Calculated properties

r2SCAN meta-GGA gives Al2Ti2O7 [C2/c] (+2.25% uniaxial strain along [001]) (remark: doubtful) a direction-averaged hole mass mh (harmonic mean) of 2.663 m_0.
r2SCAN meta-GGA gives Cd2Hg3Te5 [R3m] a formation energy from the elements of -0.3 eV/atom.
PET-OMat-S (machine-learned potential) gives Lu1 Rh2 Sc1 Te2 [P-4m2] a formation energy from the elements of -1.1 eV/atom.
DFT-LDA gives Co4 Cu1 In3 [P4/mmm] a computed band gap Eg of 0.0 eV.